DFT results

Task: estimate the DFT (PBEsol) result for Ir (Fm-3m) (shear plane (111), shear direction [11-2], constant isotropic confining pressure 4 GPa, all other stresses relaxed, stress and strain zeroed after pressurization) (remark: not checked against measurements; in r2SCAN an instability sets in before the peak).
Answer: ideal shear strength τ_max (first peak of true stress vs. strain) 21.4 GPa and engineering shear strain at peak shear stress 15.4 %

Q: What does rev-vdW-DF2 give for the cyclo-CCCH(O)CHCHCH adsorption structure on Ru(10-15)?
A: The net atoms-in-molecules (AIM) charge of the adsorbate is -1.31 e, the adsorption-induced work function change at a coverage of one adsorbate per 1.35 nm² is -0.39 eV and the highest unscaled harmonic adsorbate frequency ω_max is 3046 cm-1.

Task: estimate the DFT-LDA result for wurtzite ZnO with Na on 8.33% of the cation sites and Ga on 8.33% of the cation sites (stress-free, one quasi-random Zn40Na4Ga4O48 cell) (remark: not checked against measurements).
Answer: lattice constant a 3.212 Å and cell length c 5.166 Å

Task: estimate the PBE0-D3(BJ)/SMD//B3LYP-D4 result for F⁻-mediated splitting of SiH3-GeH3 (SiGe model cluster) at its Si–Ge bond under aqueous conditions (1 M etchant, 3 more waters treated explicitly, associative channel) (remark: this method missed its lab check).
Answer: reactant-complex free energy at 25 °C, referenced to the free reactants 35.5 kJ mol⁻¹, Gibbs energy of activation Δ‡G for TS1 measured from the isolated reactants (formation of the Si-F bond, 25 °C) 56.6 kJ mol⁻¹, Gibbs free energy of the first intermediate (adduct) relative to the separated reactants at 25 °C 47.4 kJ mol⁻¹, second-intermediate free energy referenced to the free reactants (bond broken, entering group bonded to the centre, 25 °C) 68.4 kJ mol⁻¹, ΔG(INT3) vs. separated reactants (bond broken, new group on the center, 25 °C) 66.4 kJ mol⁻¹ and Gibbs free energy change at 25 °C from the separated reactants to transition state 4 (H-transfer step) 76.6 kJ mol⁻¹

Q: What does DFT-LDA give for wurtzite-type GaN with scandium substituted on 33.3% of the cation sites ((0001)-oriented film at +1% biaxial strain, single Ga32Sc16N48 special quasirandom structure) (remark: not checked against measurements)?
A: The static dielectric constant in the c-plane, strain-clamped is 11.15 and the static dielectric tensor component ε33 at fixed strain is 14.36.

Q: What does harmonic transition-state theory on optB88-vdW//rev-vdW-DF2 give for CCHCHCC* dissociation to CHCHCC* + C* on β-Mo2N(001) (Mo/N termination) (remark: the same calculation in rev-vdW-DF2 missed its lab check on barriers)?
A: The decadic logarithm of the forward rate coefficient in s⁻¹ at 200 °C is 2.7, the decadic logarithm of the forward rate coefficient in s⁻¹ at 300 °C is 4.3, the decadic logarithm of the forward rate coefficient in s⁻¹ at 400 °C is 5.5 and the log10 kb (s⁻¹ per site, unit coverages) at 300 °C is 0.8.

Q: What does PBEsol on rescaled r2SCAN geometries give for an unsupported nanowire of diameter 0.87 nm with its axis along [110], made of CoSi2 (Fm-3m) (18-atom Co6Si12 repeat unit)?
A: The DOS at EF is 0.383 states/(eV atom).

Q: What does ωB97M-V/SMD//B3LYP-D4 with no outer waters give for the aqueous conversion of [Cu(NO2)(H2O)5]⁺ (octahedral, doublet, ligand bound by 1 N) to [Cu(NO2)(H2O)3]⁺ (square planar, doublet, ligand bound by 1 N) (balanced by liquid water; ligand, in any protonation state: nitrite) (remark: not checked against measurements)?
A: The standard Gibbs energy difference (products − reactants) at 25 °C is 16.7 kJ mol⁻¹.

Q: What does ωB97M-V//ωB97X-D3(BJ) give for the prereactive complex in the gas-phase abstraction reaction of NbF5 with SiH3 forming NbF4 and SiH3F (doublet state) (remark: not checked against measurements)?
A: The relative enthalpy at 298 K (vs. separated reactants) is -12.4 kJ mol⁻¹.

Task: estimate the HSE06 hybrid DFT result for the Cl_O defect in amorphous InGaZnO4 with a low mass density of 4.75 g cm⁻³ (O site, original bond lengths 2.06 Å (Zn), 2.07 Å (In), 2.09 Å (In), Fermi energy at the CBM, relative to ½Cl2 and ½O2) (remark: a learned potential made the glass; not checked against measurements; one site in one model; the ion has left its site, so it's more like an interstitial near a neutral vacancy).
Answer: formation energy of the defect in the -1 charge state 0.81 eV

Q: What does harmonic transition-state theory on r2SCAN+rVV10//rev-vdW-DF2 give for the reaction W(C2H5)F5* + H* → WF5* + C2H6* on W(110) (remark: the same calculation in rev-vdW-DF2 missed its lab check on barriers; only an estimate, as no saddle converged; a reactant or product has no intact minimum)?
A: The log10 kb (s⁻¹ per site, unit coverages) at 300 °C is 0.6.

Task: estimate the PBE0-D3(BJ)//ωB97X-D3(BJ) result for the H-loss channel forming Ru(CO)2⁻ in DEA to gaseous RuH(CO)2 (remark: not checked against measurements).
Answer: 0 K thermochemical limit for the reaction 1.27 eV

Q: What does detailed balance with unit sticking on RPBE//rev-vdW-DF2 give for AlF on Rh(111) (remark: the same calculation in rev-vdW-DF2 missed its lab check on binding energies)?
A: The log10 of the desorption rate constant in s⁻¹ at 200 °C is -13.1, the log10 of the desorption rate constant in s⁻¹ at 300 °C is -8.1 and the log10 of the desorption rate constant in s⁻¹ at 400 °C is -4.6.

Task: estimate the RPBE//r2SCAN+rVV10 result for the reaction Hf* + Hacac(g) → Hf(acac)* + H* (on O) at a top Hf atom (originally bonded to 5 O) on bare amorphous HfO2 (1.19 nm² cell) (remark: not checked against measurements; one patch of a glass that a learned potential made).
Answer: ΔE of ligand uptake -1.45 eV

Task: estimate the ωB97M-V/C-PCM//B3LYP-D4 result for the aqueous-phase H2O2/HF oxidation of the Si–Si bond in a SiH(SiH3)2-SiH3 cluster representing silicon (3 extra explicit H2O, preassociated etchant at 1 mol/L, multistep oxidation) (remark: this method missed its lab check).
Answer: largest free energy barrier at 25 °C measured from the reactants or any preceding minimum 135.1 kJ mol⁻¹ and log10 of the per-bond transition state theory rate in s⁻¹ at 25 °C with 1 M preformed etchant complex -10.9

Task: estimate the ωB97M-V//ωB97X-D3(BJ) result for removal of one neutral fluorine atom from gaseous C2F3Cl⁻ to leave CFClCF⁻ (parent molecule: chlorotrifluoroethylene) (remark: not checked against measurements).
Answer: 0 K dissociation energy 3.12 eV

Task: estimate the LAK on r2SCAN geometries result for an O atom (bonded to 1 In and 3 Zn at 1.88 to 2.19 Å) in amorphous indium zinc oxide with an atomic In:Zn ratio of 1:3 (quenched structure 4, no defects) (remark: such values missed their lab check; a learned potential made the glass).
Answer: ¹⁷O NMR quadrupolar coupling parameter C_Q 2.78 MHz

Q: What does r2SCAN meta-GGA give for HfB12 (Fm-3m) (r²SCAN geometry)?
A: The ρλ at constant λ is 13.0 ×10⁻¹⁶ Ω m².

Q: What does r2SCAN+rVV10 give for the reaction Cl* + H* → HCl(g) (recombinative desorption) at the two atoms of the upper terrace's last dimer (Si-Cl and Si-H) on otherwise H-terminated Si(001)-(2×1) with rebonded SB steps (A = 4.73 nm² per surface cell) (remark: a bare dimer is flat rather than buckled in some state)?
A: The ZPE correction to Ea is -0.06 eV and the zero-point vibrational contribution to the energy of reaction to the separated products is -0.08 eV.

Q: What does RPBE give for molybdenum cluster containing 2 atoms, supported on aluminum(111) (minimum-energy configuration found, non-reacted with the surface) (remark: the same calculation in r2SCAN+rVV10 missed its lab check; rests on an intact structure that is metastable against reacting with the surface)?
A: The energy gain per atom on clustering of isolated adatoms (positive if clustering is favourable) is 0.90 eV, the single-atom removal energy, referenced to an isolated adatom on the surface is 1.81 eV, the ΔE per atom relative to bulk metal is 2.09 eV and the cohesive energy per atom of the adsorbed cluster, including its bonding to the surface, vs. free atoms (positive = bound) is 3.56 eV.

Task: estimate the PBE0-D3(BJ) on r2SCAN+rVV10 geometries result for the reaction Si-O + HF → Si-F + H-O of one molecule with one Si-O bond in OSG (SiCOH) with one methyl group per three Si atoms (modeled as Si30C10O55H30) (single typical site: bond length 1.61 Å, Si under attack with 4 O neighbors, departing O with 2 Si neighbors and a bond angle of 132°) (remark: barely checked against measurements; the glass is a bond-switching model; probably about 0.2 eV too low, to judge by coupled cluster on molecules; the highest of 2 saddles).
Answer: reaction barrier measured from the free molecule and the empty glass 1.09 eV and barrier height from the molecule's lowest-energy configuration adjacent to the bond 1.46 eV

Q: What does ωB97X-D3(BJ) give for gaseous NiCl2(py)⁺ (doublet, cation of: dichloro(pyridine)nickel) (remark: a ground state's spin is unsure)?
A: The shortest centre–ligand Ni–Cl bond distance is 2.157 Å, the longest center-to-ligand Ni–Cl distance is 2.207 Å, the distance between Ni and N is 1.940 Å, the Cl-Ni-Cl bond angle is 73 deg, the narrowest Cl–Ni–N angle is 113 deg and the widest angle at nickel between Ni–Cl and Ni–N bonds is 174 deg.

Task: estimate the r2SCAN meta-GGA result for an O atom (bonded to 2 In and 2 Zn; 3.97 Å from the defect) at interstitial H (charge -1; as H on metal; nearest metals Zn at 1.6 Å, In at 2.1 Å, In at 3.1 Å, In at 3.6 Å and Zn at 3.6 Å) in amorphous indium zinc oxide with an atomic In:Zn ratio of 2:1 (remark: such values missed their lab check; a learned potential made the glass; usually not the lowest form at this charge).
Answer: ¹⁷O NMR quadrupolar coupling parameter C_Q 2.74 MHz and asymmetry parameter of the nuclear quadrupole interaction 0.53

Task: estimate the PBE0-D3(BJ) on r2SCAN+rVV10 geometries result for the reaction Si-O + H2O → Si-OH + H-O of one molecule with one Si-O bond in amorphous Si2N2O (at one 1.63 Å bond picked for a low transition state, with the attacked Si bonded to 3 O and 1 N, and the leaving O to 2 Si at an angle of 122° to the bond) (remark: a learned potential made the glass).
Answer: calculated Eg(Γ) before the molecule arrives 5.91 eV and calculated Γ-point band gap of the supercell in the pre-reaction complex 5.90 eV